Simulation summary

Calculations on monoclinic Ga₈P₆AsSb (space group No. 8) with AM05 yield a mean atomic volume of 21.9 Å^3/atom.